First-principles data

Ge7 Pb1 (space group P-4m2) by AM05 (remark: doubtful: it includes the strain energy of another functional's geometry) → formation energy from the elements 0.11 eV per atom
Ag2 Al1 Cl6 Na1 (space group R3), pressurized to 6 GPa by MACE-MPA-0 (machine-learned potential) (remark: doubtful) → mean atomic volume 20.3 Å³ per atom
Co4 Ge6 Hf1 (space group I-42m) by MACE-MPA-0 (machine-learned potential) → frequency of the lowest Γ-point optical mode (negative values denote imaginary frequencies) 59.28 1/cm
Al1 Ge2 O6 Ta1 (space group R-3), ordered, space group R-3, 0% unlike pairs by r2SCAN+rVV10 (remark: doubtful: it includes the strain energy of another functional's geometry) → ΔE relative to the R3 configuration 167.8 meV per atom